{"formula": "amorphous Ga-Zn mixed oxide with a molar Ga-to-Zn ratio of 5:1", "case": "Ga atom (with a share of the trapped electrons; neighbours O at 1.90, 1.90 and 1.96 Å; nearest metal Ga at 2.64 Å; 1.52 Å from the defect) at an O vacancy (charge 0; the missing O was bonded to 3 Ga; nearest metals Ga at 1.5 Å, Ga at 1.8 Å, Ga at 2.4 Å, Zn at 3.2 Å and Ga at 3.5 Å)", "xc": "r2SCAN", "remark": "a learned potential made the glass", "change in atomic-sphere s occupancy Δn_s (same atom, with the defect minus without)": 0.10}